| Formula | Symmetry | Method | Remark | net spin moment [μB/atom] |
|---|---|---|---|---|
| monoclinic ZrW4O12 | No. 14 | r²SCAN+rVV10 | - | 0.00 |
| trigonal Ti6Sn2N | No. 164 | r²SCAN | the magnetic order is undecided | 0.00 |
| tetragonal Ag2GaBSe4 | No. 82 | r²SCAN+rVV10 | - | 0.00 |
| monoclinic PbNb2O6 | No. 15 | r²SCAN+rVV10 | - | 0.00 |
| trigonal Mg2In7 | No. 162 | r²SCAN | - | 0.00 |
| monoclinic Pd4AuCd | No. 12 | r²SCAN | - | 0.00 |
| Cs2S | Pnma | r²SCAN+U+rVV10 | - | 0.00 |
| stishovite (SiO2) | - | r²SCAN | - | 0.00 |